{"formula": "interstitial O at the coincidence interface of tetragonal MoSi2(110) with O-terminated α-quartz SiO2(0001)", "case": "Γ = 1/1.59 atoms/nm², 9:7 interface supercell, twisted by 19°, SiO2 lattice strained 4.4% and 4%", "xc": "RPBE", "remark": "not checked against measurements; an idealized interface, with no sites tried inside the SiO2; the partner has distorted", "energy of the solute at its most stable segregation site minus that at an interstitial site in bulk MoSi2 [eV]": -4.59}